formula & space group & method & V/N [Å³ per atom] \\
\hline
TiSi & P213 & DFT-PBE & 15.4 \\
cubic Laves phase CaNi$_2$ & - & DFT-r2SCAN & 15.0 \\
HoAg2Ga & F-43m & DFT-r2SCAN & 19.3 \\
ordered Cs$_{0.5}$Na$_{0.5}$BeCl$_3$ & P1 & r2SCAN+rVV10 & 25.7 \\